Calculated properties

| Compound | Case | Method | Remark | Result |
|---|---|---|---|---|
| freestanding (110)-oriented monoclinic ZrO2 (P21/c) thin film with a thickness of 8 cation layers | -3% equibiaxial strain, adsorbate-free | r²SCAN+rVV10 | not checked against measurements | mean bond length of O bound to 2 cations (at the surface) 1.98 Å; mean Bader charge of O bound to 2 cations (at the surface) -1.24 e; mean bond length of O bound to 3 cations (at the surface) 2.09 Å; mean Bader charge of O bound to 3 cations (at the surface) -1.31 e |
| freestanding HfO2 membrane with (110) faces and 6 cation layers, derived from the tetragonal P42/nmc polymorph | indexed using lattice parameters 3.6, 3.6 and 5.2 Å, 2×1 simulation cell, nothing adsorbed, symmetry-restricted geometry | r²SCAN+rVV10 | not checked against measurements; keeps its phase only while its symmetry is held | mean bond length of O bound to 2 cations (at the surface) 2.03 Å; mean Bader charge of O bound to 2 cations (at the surface) -1.27 e; mean bond length of O bound to 4 cations (at the surface) 2.24 Å; mean Bader charge of O bound to 4 cations (at the surface) -1.33 e |